First-principles data

cesium orthoborate (space group P6₃/m); HSE06; computed smallest direct band-gap energy Eg,dir: 3.08 eV
Au₂O(BO₃) (space group C2/m); HSE06; computed smallest direct band-gap energy Eg,dir: 2.48 eV
Ca₂ThO₄ (space group Cmcm); HSE06; computed smallest direct band-gap energy Eg,dir: 4.93 eV
NH₅P₂ (space group C2/c); r2SCAN+D4; computed smallest direct band-gap energy Eg,dir: 2.33 eV
Sc2O2(SO4) (space group I222); PBE0; computed smallest direct band-gap energy Eg,dir: 6.82 eV; mass per unit volume: 3.53 g/cm3; formation energy with respect to competing phases: 86 meV per atom
Ba₃Ag₃Sb₂As (space group R32); HSE06; computed smallest direct band-gap energy Eg,dir: 1.09 eV
Rb₂Cu₂TiSe₄ (space group P222); HSE06; computed smallest direct band-gap energy Eg,dir: 2.34 eV
Li₃AcI₆ (space group C2); HSE06; computed smallest direct band-gap energy Eg,dir: 4.49 eV